DFT results

| formula | space group | method | remark | result | lab value |
|---|---|---|---|---|---|
| Ce2 Mg1 Ni2 | #127 | DFT-r2SCAN | - | mass density 6.88 g cm⁻³; cohesion energy 4.04 eV/atom; DOS at EF 1.28 per eV per atom | - |
| Cl2 Pd1 | #58 | DFT-PBE | - | formation energy -0.52 eV/atom | Cl2 Pd1 (phase not stated): formation enthalpy = -45.4 kcal/mol, or -0.656 eV/atom (298 K) |
| Cl14 Li3 Ti3 | #1 | r²SCAN+U | the magnetic order is undecided | magnetic moment 0.05 μB per atom | - |
| La5NiSn2 | Fmmm | DFT-r2SCAN | the magnetic order is undecided | magnetic moment 0.11 μB per atom | - |
| Li2 O3 Ti1 | #70 | G₀W₀@r²SCAN | - | minimum direct G0W0 band gap (r2SCAN starting point) 5.21 eV; offset of the smallest direct gap above the band gap in G0W0 starting from r2SCAN 0.00 eV | - |
| As2 Ba4 Te1 | #227 | DFT-HSE06 | - | computed minimum direct band gap 1.88 eV | - |
| GdPt2Pb | P63/mmc | DFT-r2SCAN | - | rigidity modulus 34.8 GPa; Young's modulus (Y) 95 GPa | - |
| ScAl(SH)2S2 | P1 | G0W0 with the Bethe-Salpeter equation (from r²SCAN) | - | lowest zero-momentum exciton energy EX (G0W0/BSE) 3.74 eV; computed excitonic binding energy entering the optical bandgap 0.79 eV | - |
| Fe2CoSn3 | Cmmm | DFT-PBE | - | average volume per atom 17.7 Å3/atom | - |
| Ca1 La2 Te4 | #122 | DFT-HSE06 | - | computed VBM–CBM gap 1.83 eV | - |
| Ba4 O12 Os2 Ti1 Zn1 | #166 | DFT-r2SCAN | - | computed minimum direct band gap 0.80 eV | - |
| PbFCl-type CaBrF | #129 | DFT-HSE06 | - | computed VBM–CBM gap 6.37 eV | - |